Simulation summary

r2SCAN gives a (001)-oriented surface of Rb2HgGeSe4 (#121) (6.9 Å thick layer) a mean distance to the nearest neighbour of 2.609 Å, a distance between the film's outermost nuclei of 7.014 Å and a shortest distance between two atoms of 2.247 Å.

PBEsol gives IrCo (#187) a density of states within about 0.2 eV of the Fermi level of 1.410 states/eV per atom, a mean Fermi velocity of 3.179 10⁵ m/s, a spin polarisation near the Fermi level of 16.22 % and a largest spin moment on one atom of 1.504 μB.

PBEsol gives a Se atom occupying an In lattice site (SeIn) (site 1 of 2) in super-Cmcm InSb (substitution level 1/12) a lattice constant a of 6.027 Å, a lattice constant b of 6.040 Å, a lattice constant c of 18.35 Å, a mean distance from the doped site to its 8 nearest neighbours of 3.313 Å and a change in volume per atom of 2.179 %.

HSE06 predicts that a thin (100)-oriented layer of Ru2Co3 (approximately 11 Å thick, {211} in cubic notation, with silver replacing the outermost ruthenium) (remark: doubtful) has a work function of 4.2 eV.

HSE06 gives BaScAuTe3 (#63) a computed widest gap near the Fermi level of 0.910 eV and a computed gap between filled and empty levels of 0.910 eV.

r2SCAN predicts that Y3PdAuAgIn3 (#143) has a density of states within about 0.4 eV of the Fermi level of 0.423 states/eV per atom.

PET-OMat-S (machine-learned potential) predicts that ordered Hf0.5Zr0.5IrSb (#111) has an elastic constant C44 of 60.27 GPa, a highest zone-centre vibration of the computed cell of 231.1 cm⁻¹, an energy of mixing from HfIrSb and ZrIrSb in the P-42m structure of -0.084 meV/atom, a Poisson's ratio (Hill average) of 0.316, a longitudinal speed of sound in a polycrystal of 4.425 km/s and a transverse speed of sound in a polycrystal of 2.295 km/s.

BEEF-vdW gives a Zn atom occupying a Fe lattice site (ZnFe) in ScCoFeGe2 (#119) (substitution level 1/5) a density of states within about 0.4 eV of the Fermi level of 0.750 states/eV per atom.

MS1 gives neutral Si on the Mn site (SiMn) (14-fold site) in MnFeSi (#156) (36 atoms per supercell) (remark: not the ground state; doubtful: the moment doesn't fit the electron count, so bands are partly filled on this k-mesh) a computed gap between filled and empty levels of 0.000 eV.

PET-MAD-S 1.6 (machine-learned potential) predicts that Ru2RhPt (#99) has a volume of 14 Å³ per atom.

r2SCAN predicts that CsGaBiH (#156) has a volume of 30 Å³ per atom.

PBEsol gives an I atom occupying a Te lattice site (ITe) in AuSbTe2 (#65) (substitution level 1/16) a density of states within about 0.4 eV of the Fermi level of 0.468 states/eV per atom.

AM05 predicts that Co3GaAl3 (#166) has a net moment of 0.1 μB per atom.

HSE06 gives a Sn atom occupying a P lattice site (SnP) (4-fold site) in Sr2Zn2P3 (#2) (substitution level 1/12) (remark: doubtful) a net spin moment of the cell of 0.499 μB and a largest spin moment on one atom of 0.129 μB.

r2SCAN gives a neutral Si-on-Ge antisite in CaIr2SiGe (I4mm) (25-atom cell, from the pure elements) a defect formation energy of -0.6 eV.

r2SCAN gives neutral Ru on the Nb site (RuNb) in Nb2RuPd5 (#55) (32 atoms per supercell) a mean outward shift of the defect site's first shell of neighbours of -0.001 Å and a largest shift of a host atom of 0.067 Å.